{"formula": "Si in place of one Ni atom 4.0 Å below the Ni/Si-terminated NiSi(111) surface", "case": "axes b < a < c", "xc": "RPBE on rescaled rev-vdW-DF2 geometries", "remark": "the same calculation in rev-vdW-DF2 missed its lab check on pure metals", "incorporation energy of Si in place of Ni with respect to crystalline Si and ferromagnetic crystalline Ni [eV]": 2.27}
{"formula": "Rh(111) slab with a single Ge-for-Rh substitution at 4.3 Å depth", "xc": "rev-vdW-DF2", "remark": "this method missed its lab check on pure metals", "Ge-for-Rh substitution energy vs. solid germanium and rhodium [eV]": -0.54}